{"compound": "(100) ReTa surface", "space_group": "Pm-3m", "method": "DFT-r2SCAN", "vacuum work function [eV]": 3.2}
{"compound": "double perovskite TiMnLa2O6", "method": "PBEsol+DMFT at 600 K", "DMFT magnetic-ion character of the band-edge states (lesser of the two edge values, 0 if there is no gap or a broad band defines it) [%]": 0.00}